compound, system, theory, remark, result
beta-Si₃N₄, "Au replacing Si, net spin 0 μB at charge -1 and 1 μB at charge -2, in a metastable form at charge -1", DFT-r2SCAN, a lower electronic state was found; such values missed their lab check, "relaxation energy (charge -1, from the geometry of charge -2) 0.58 eV; Huang Rhys factor (charge -1, from the geometry of charge -2) 16; effective phonon energy (charge -1, along the -1/-2 configuration coordinate) 26 meV; relaxation energy (charge -2, from the geometry of charge -1) 0.61 eV; Huang Rhys factor (charge -2, from the geometry of charge -1) 16; effective phonon energy (charge -2, along the -1/-2 configuration coordinate) 27 meV"
α-cristobalite SiO₂(101) at a coverage of 4.9 NH₂ nm⁻², "reaction N-H* + Hf(NEtMe)4 → N-Hf(NEtMe)3* + HNEtMe (first ligand exchange), 1.63 nm² cell", RPBE//r2SCAN+rVV10, "not checked against measurements; the surface is metastable, as it has a lower form", "adsorption energy before reaction (negative if bound) 0.64 eV; reaction energy (from the separated reactants to the separated products) 0.21 eV; reaction energy (from the separated reactants to the separated products, at the best site found) 0.41 eV; reaction energy (from the separated reactants to the adsorbed products, before desorption) 1.42 eV; desorption energy of the gaseous product -1.21 eV"
"Hf(OEt)4 adsorbed on TiN(111), with a full layer of NH in the places of the next N", "coverage 0.68 per nm², intact", rev-vdW-DF2, an idealized termination, shortest bond from adsorbate Hf to surface N 2.40 Å
perovskite CdTiO3, "stress-free, space group Pna21, pseudocubic axes a ≤ b ≤ c, single domain at 0 K and fixed strain", r2SCAN+rVV10 with its own Born charges and ε∞, "this method missed its lab check; the cell is polar, so this may be a frozen ferroelectric's response", static permittivity along a 183; static permittivity along b 183; static permittivity along c 107